{"compound": "Ag3SO4F", "space_group": "P-43m, #215", "system": "-3.6% (001) biaxial strain", "method": "DFT (PBEsol)", "mean electron mass [m_e]": 0.42}
{"compound": "InGa3BAs5", "space_group": "R3m", "system": "at 4 GPa", "method": "DFT (PBEsol)", "remark": "doubtful: the average over energy may be far from the value at the Fermi level itself, and can even change the other way", "density of states within about 0.2 eV of the Fermi level [states/eV per atom]": 0.036}
{"compound": "ZnLi7", "space_group": "Fm-3m", "method": "DFT (LDA)", "computed band gap [eV]": 0.0}
{"compound": "VS2H", "space_group": "R3m", "method": "RPA@r²SCAN", "energy of formation [eV/atom]": -0.7}
{"compound": "CaLaGaGe", "space_group": "Amm2, #38", "method": "hybrid DFT (HSE06)", "computed band gap [eV]": 0.0}
{"compound": "ZrNiGe2", "space_group": "P4/nmm, #129", "method": "DFT (PBEsol)", "volume [Å³/atom]": 16}
{"compound": "In3AlP2Sb2", "space_group": "Amm2", "system": "+2% uniaxial strain along [100], other dimensions held", "method": "SCAN", "remark": "doubtful: the gap is so narrow that the bands may be crossed or inverted", "computed band gap [eV]": 0.0}
{"compound": "SrRh2Si2", "space_group": "I4/mmm, #139", "method": "PBEsol+SOC", "computed band gap [eV]": 0.0}
{"compound": "BaRu2SiP", "space_group": "I4mm", "system": "-3% uniaxial strain along [001], other dimensions held", "method": "DFT (r2SCAN)", "density of states within about 0.2 eV of the Fermi level [states/eV per atom]": 0.388, "energy relative to the unstrained cell [meV/atom]": 4.435, "uniaxial stress, positive in tension [GPa]": -2.460}
{"compound": "HfSi", "space_group": "Cmmm, #65", "method": "optB88-vdW", "energy of formation [eV/atom]": -0.4, "measured": "HfSi (Pnma): formation enthalpy -34 kcal/mol (298 K, listed as formation energy)"}
{"compound": "CdSiO3", "space_group": "P2_1/c, #14", "system": "uniaxial strain ε = +2% along [010]", "method": "PET-OMat-S+D3(BJ) (machine-learned potential)", "energy relative to the unstrained cell [meV/atom]": 2.436, "uniaxial stress, positive in tension [GPa]": 3.014}
{"compound": "Pb3SnMgTe5", "space_group": "R3m", "system": "-3% uniaxial strain along [11-20]", "method": "PET-OMAD-S (machine-learned potential)", "volume [Å³/atom]": 31}
{"compound": "Ca5Ir3S12", "space_group": "P-62m, #189", "system": "+1.6% [1-100] uniaxial strain, lateral dimensions fixed", "method": "optB88-vdW", "density of states within about 0.4 eV of the Fermi level [states/eV per atom]": 0.702}
{"compound": "Ba5Hf4O13", "space_group": "I4/mmm, #139", "method": "DFT (r2SCAN)", "volume [Å³/atom]": 15}
{"compound": "HfNb4", "space_group": "C2/m", "system": "on the lattice of TiNb4", "method": "DFT (PBEsol)", "bulk modulus [GPa]": 194}
{"compound": "CoPtAs", "space_group": "P4/nmm, #129", "system": "with the lattice vectors of CoNiAs", "method": "hybrid DFT (HSE06)", "computed band gap [eV]": 0.0}
{"compound": "TiCrP", "space_group": "P-62m, #189", "system": "+0.8% (0001) biaxial strain", "method": "LAK", "density of states within about 0.2 eV of the Fermi level [states/eV per atom]": 0.494}
{"compound": "Mg2SnZnO4", "space_group": "P2/m", "system": "at 8 GPa", "method": "DFT (r2SCAN)", "remark": "doubtful", "hole mass (harmonic mean over directions) [m_e]": 0.930}
{"compound": "GdY3Al4O12", "space_group": "Pm", "method": "DFT (r2SCAN)", "computed band gap [eV]": 5.1}
{"compound": "KVCl6", "space_group": "F-43m, #216", "system": "uniaxial strain ε = +1% along [111]", "method": "hybrid DFT (HSE06)", "remark": "doubtful", "mean electron mass [m_e]": 2.26}
{"compound": "Ag2AsOF5", "space_group": "Imm2, #44", "system": "-2% (001) biaxial strain", "method": "DD-RSH-CAM", "computed smallest direct gap [eV]": 6.450, "median energy of the optical transitions [eV]": 16.45}
{"compound": "Si", "space_group": "Pm-3n, #223", "method": "DFT (PBEsol)", "remark": "doubtful: the k-mesh, or the interpolation on it, may be too coarse", "density of states within about 0.2 eV of the Fermi level [states/eV per atom]": 0.471}
{"compound": "MnCoZn4", "space_group": "Immm, #71", "system": "with the lattice vectors of MnRuZn4", "method": "DFT (PBEsol)", "net moment [μB/atom]": 0.7}
{"compound": "VMo2SiN2", "space_group": "P4mm, #99", "method": "DFT (PBEsol)", "computed band gap [eV]": 0.0}